Computed values

Hf₆CN₅ (#12), dilute limit of Ca doping; DFT (r2SCAN); Hf-site substitutional solution enthalpy of Ca: -1.37 eV; solution energy of Ca on the Hf site at saturation: 0.37 eV; change in supercell volume on replacing one hafnium atom with calcium: 3.5 Å^3